GGA-PBEsol predicts that zincblende SiGe has a Hill-averaged shear modulus G_H of 57.52 GPa, a Hill Young's modulus E_H of 139.7 GPa, a C11 of 138.7 GPa, a C12 of 52.78 GPa, a C44 of 69.94 GPa and an isotropic Poisson ratio (VRH) of 0.214.
PET-OMat-S (machine-learned potential) gives orthorhombic SnCu₄GeS₂Te₄ (Pmn2₁) (superlattice period 2 + 2) a cell volume per atom of 25.3 Å³/atom.
GGA-PBEsol gives orthorhombic Sn₂Hf (Cmcm) an E_f of -0.31 eV/atom.
PET-OMat-S (machine-learned potential) predicts that hexagonal PtMnFe₂ (P6̄m2) has a C44 of 69.70 GPa, a highest zone-center phonon frequency of the computed cell of 241.0 cm-1, an isotropic Poisson ratio (VRH) of 0.382, a longitudinal wave speed c_L in a polycrystal of 6.136 km/s, a transverse elastic wave velocity in the polycrystal of 2.684 km/s and a Debye temperature Θ_D from the average sound velocity of 386.4 K.
HISS+SOC gives a two-dimensional (2D) nanosheet of lutetium oxybromide (bilayer, parallel stacking, Br over Lu) an ionisation energy of 8.23 eV.
HSE predicts that monoclinic Pd₆SeS (C2/m) (superlattice period 2 + 2) has a DOS near E_F (about ±0.4 eV) of 0.287 states/eV per atom.
r2SCAN+D3(BJ) predicts that a two-dimensional (2D) nanosheet of In₂SeS (bilayer, parallel stacking, S over Se) has a bilayer binding energy of 0.151 J m⁻².
r²SCAN gives zinc-blende CdSe (F-43m) a computed bandgap of 1.02 eV. When it is measured, the band gap is 1.7 eV (zincblende, 300 K).